Simulation summary

Within HSE06 (partly with r²SCAN force constants) + T-matrix and Boltzmann transport, an As substitutional on In (As(In)) in ZnInGaO4 (R3m) (ordered approximant, net defect charge +2 e, 1×10²⁶ defects/m³, e-ph scattering omitted) (remark: the same calculation in r2SCAN missed its lab check on dopants that give free carriers; the defect's scattering is probably a little low; the real, disordered material conducts heat much less well) is found to have a mean defect scattering rate of 0.5 THz phonons of 0.028 ns⁻¹, a mean defect scattering rate of 1 THz phonons of 0.43 ns⁻¹, a mean defect scattering rate of 1.5 THz phonons of 2.1 ns⁻¹ and a mean defect scattering rate of 2 THz phonons of 6.5 ns⁻¹.